BeHgMgS$_{3}$(11$\bar{2}$0) surface [P3m1, No. 156], thickness t = 5.8 Å / r²SCAN / surface formation energy: 0.34 J m-2
Ti6Ga2C [P4/mmm] / SG4 / electronic DOS in a window of about ±0.4 eV centered on the Fermi energy: 1.031 states/eV per atom
Ta [Im-3m], Sc substituting for Ta, 1 in 32 / GGA-PBEsol / electronic DOS in a window of about ±0.4 eV centered on the Fermi energy: 1.300 states/eV per atom
SnPb$_{5}$Se$_{6}$ [Amm2, No. 38], 2D form, thickness of 2 layers / r2SCAN+rVV10 / theoretical bandgap energy: 1.23 eV